Within PBEsol, BaAlIn2Ge (space group Imm2) is found to have a density of 5.953 g/cm³, a mean distance to the nearest neighbour of 2.891 Å, a lattice constant a of 4.825 Å, a lattice constant b of 4.950 Å, a lattice constant c of 10.90 Å and a mean distance from the Al site to its 4 nearest neighbours of 2.806 Å. Within HSE06, intermetallic CoNi2Ga3 (space group P4/mmm) (under 8 GPa pressure) (remark: without LO-TO splitting) is found to have a top optical phonon of 257 cm-1. Within MACE-MPA-0 (machine-learned potential), CdZrN2 (space group R-3m) is found to have a volume of 13.3 Å³/atom. ordered BeMgS0.5Te1.5 (space group Pmm2) was studied in PBEsol, where its transverse speed of sound in a polycrystal equals 2.193 km/s and its elastic Debye temperature equals 251.3 K. SiTe2 (space group Ibam) ((001) in-plane biaxial strain of -1.5%) was studied in HSE06+D3(BJ) (remark: doubtful: the gap is so narrow that the bands may be crossed or inverted), where its theoretical band gap equals 0.09 eV. Within PBEsol, intermetallic AgCu2Zn4 (space group I4/mmm) is found to have a lowest optical phonon at the zone centre (negative if imaginary) of 47.38 cm⁻¹. the hafnium arsenide Hf3As4 (space group I-43d) was studied in LDA (remark: doubtful: it includes the strain energy of another functional's geometry), where its energy of formation equals -0.86 eV/atom. Within r2SCAN, CNTiZr (space group R3m) is found to have a density of 6.115 g/cm³, a mean distance to the nearest neighbour of 2.212 Å, a lattice constant a of 3.168 Å, a lattice constant c of 15.48 Å and a mean distance from the Ti site to its 6 nearest neighbours of 2.194 Å. BI3 (space group P63/m) was studied in rVV10, where its lowest optical phonon at the zone centre (negative if imaginary) equals 29.79 cm⁻¹. CdMg2O6Te (space group R3) was studied in LDA, where its theoretical band gap equals 1.96 eV. Within PBEsol, GaSb3N3As (space group P3m1) is found to have a theoretical band gap of 0.00 eV. Within rVV10, B2H2O3Sn (space group P31m) (remark: without LO-TO splitting) is found to have a top optical phonon of 2234 cm-1.